At the r2SCAN with semicore states level, a Ga atom (bonded to 4 O at 1.83 to 1.88 Å) (the higher in coupling of 2 such) in amorphous 1:2:1 indium-gallium-zinc oxide (defect-free, melt-quenched sample 6) (remark: such values missed their lab check; a learned potential made the glass) shows a quadrupole coupling C_Q of ⁷¹Ga of 11.2 MHz.

At the PBEsol ΔSCF on r2SCAN+rVV10 geometries level, an O atom (bonded to C and Ti) of intact adsorbed Ti(OMe)4 on bare, unpassivated (0001) surface of the α polymorph of Al2O3 (at a coverage of 0.73/nm²) (remark: its lab check passed, but had no case like this) shows a core-level O 1s binding energy (from the vacuum level of the adsorbate-free surface, calibrated to one measured line) of 536.56 eV and a core-level O 1s binding-energy shift (relative to the substrate's own line) of 1.10 eV.

At the LAK on r2SCAN geometries level, an In atom (bonded to 5 O; to 6 O without the defect; 2.55 Å from the defect) at an O vacancy (charge +2; the missing O was bonded to 2 In and 1 Ga; nearest metals Ga at 2.0 Å, In at 2.3 Å, In at 2.6 Å, Ga at 2.9 Å and Ga at 3.7 Å) in amorphous In-Ga oxide (In:Ga = 2:1) (remark: such values missed their lab check, which had only other elements; a learned potential made the glass) shows a quadrupole coupling C_Q of ¹¹⁵In of 239 MHz.

According to G0W0@ωB97X-D3(BJ)//ωB97X-D3(BJ), gaseous SiF2(NH3) (name: amminedifluorosilicon) (remark: not checked against measurements) has a binding energy of occupied level 10 (counted from the highest, with levels of like energy grouped) of 29.9 eV and a binding energy of occupied level 11 (counted from the highest, with levels of like energy grouped) of 36.1 eV.

At the r2SCAN-D4/SMD//B3LYP-D4 level, the aqueous cleavage of the Si-Si bond of Si(OH)3-Si(OH)3 (a cluster model of silicon) by HF (3 further explicit waters, etchant at 1 mol/L, associative path) (remark: this method missed its lab check) shows a Gibbs energy barrier at 25 °C (largest rise from the reactants or any minimum reached first) of 79.8 kJ/mol and a log10 of the Eyring rate per bond in s⁻¹ (25 °C, 1 mol/L of etchant) of -1.2.

According to RPBE on r2SCAN geometries, Al substituting for Nb (AlNb) in NbSi2 [P6222, hexagonal] (remark: not checked against measurements) has a solution energy (against bulk Al and bulk Nb) of 3.05 eV.

According to rev-vdW-DF2, the reaction Rh(MeCp)(chd)* + O* → Rh(MeCp)* + cyclo[CH(O)CHCH2CH2CHCH]* on Rh(100) (chd: 1,3-cyclohexadiene) (remark: this method missed its lab check; an adsorbed state has a lower form, perhaps behind a barrier; the path may rise further; only an estimate, as no saddle converged) has an activation barrier from the separately adsorbed reactants of 0.66 eV.

According to r2SCAN, an O atom (bonded to 3 Ga; 2.12 Å from the defect) at an O vacancy (charge +2; the missing O was bonded to 2 Ga and 1 Zn; nearest metals Ga at 2.0 Å, Ga at 2.1 Å, Zn at 2.5 Å, Ga at 3.3 Å and Ga at 3.4 Å) in amorphous Ga-Zn-O with Ga:Zn = 1:1 (remark: not checked against measurements; a learned potential made the glass; without the cell's charged background, about 0.2 eV higher per unit of positive charge; with the core hole its sign may differ) has an initial-state O 1s binding-energy shift (relative to its element's mean in the defect-free film) of 0.86 eV and an initial-state O 1s binding-energy shift (relative to the same atom without the defect) of 0.59 eV.